r²SCAN+rVV10 gives a surface Al atom (bonded to 6 Ni and 3 Al, and to Cl of the adsorbate; 0.1 Å above the adsorbate-free surface's top heavy atom; one of 4 alike) beside intact adsorbed HfCl4 on bare NiAl(110) surface (areal coverage of 1.08 per square nanometer) a min. Al-Ni bond distance of 2.48 Å, a longest Al–Ni bond of 2.63 Å, an Al-Al bond length (min) of 2.87 Å, a longest Al–Al bond of 3.00 Å and an Al–Cl(ads) bond length of 2.60 Å.